Simulation summary

Formula & Symmetry & Case & Theory & Remark & Result \\
\hline
Mg$_{7}$AgSi$_{4}$ & P$\bar{1}$ & small pair separation & HSEsol & - & D(E) averaged from about 0.4 eV below to about 0.4 eV above E$_{F}$ 0.223 states/eV per atom \\
Bi$_{2}$Se$_{2}$Te & R3m & nanosheet, layer count 3 & r2SCAN+D3(BJ) & - & energy of cleavage 0.36 J/m^2 \\
sodium trifluorocuprate & Pnma & (100) facet, film thickness 5.6 Å & r2SCAN+D3(BJ) & doubtful: it includes the strain energy of another functional's geometry & surface energy 0.49 J/m^2 \\
Zr$_{2}$Ta$_{2}$Rh & I4/mmm & (110) facet, film thickness 4.7 Å & vdW-DF-C09 & - & D(E) averaged from about 0.2 eV below to about 0.2 eV above E$_{F}$ 1.317 states/eV per atom \\
CaSc$_{2}$Pd$_{2}$ & P4/mbm & (100) facet, film thickness 11.7 Å & HISS & doubtful & D(E) averaged from about 0.2 eV below to about 0.2 eV above E$_{F}$ 0.601 states/eV per atom \\
CsRb2BiF6 & R3 & - & M06-2X & - & computed largest E$_{g}$ near the Fermi energy 8.707 eV; computed HOMO-LUMO energy gap ΔE$_{HL}$ 8.707 eV \\
U2Co2Al & P4/mbm & - & DFT (r2SCAN) & - & D(E) averaged from about 0.4 eV below to about 0.4 eV above E$_{F}$ 1.890 states/eV per atom \\
Mg2Pd & I41/amd & neutral Pd vacancy, 48-atom cell, Mg-rich & hybrid DFT (HSE06) & doubtful: it includes the strain energy of another functional's geometry & E$_{form}$ 0.31 eV \\
WMoS$_{3}$Se & Cm & nanosheet, layer count 5 & r2SCAN+D3(BJ) & - & mean distance to the closest neighbouring atom 2.421 Å; thickness t measured between outermost atomic centres 28.53 Å; mean interlayer d-spacing 6.315 Å \\
CaPt6B2 & P6/mmm & (10-11) surface, 3.6 Å film & DFT (r2SCAN) & - & mean distance to the closest neighbouring atom 2.188 Å; vertical distance between the film's topmost and bottommost nuclei 1.983 Å; minimum atomic pair distance r$_{min}$ 2.076 Å \\
rhombohedral copper scandium oxide & - & - & hybrid DFT (HSE06) & - & elastic stiffness coefficient c$_{44}$ 20.90 GPa; VRH Poisson's ratio 0.346; v$_{L}$ (polycrystal) 6.845 km/s; S-wave velocity of the polycrystalline material 3.321 km/s; elastic-constant Debye temperature T$_{D}$ 475.2 K \\
MgLa$_{2}$SiO$_{6}$ & R$\bar{3}$ & Ga substituting for Si, on 1 of 4 sublattice sites & PBEsol+D3(BJ) & doubtful: the moment doesn't fit the electron count, so bands are partly filled on this k-mesh & net spin magnetization integrated over the cell 0.644 Bohr magnetons; largest on-site spin moment 0.028 Bohr magnetons \\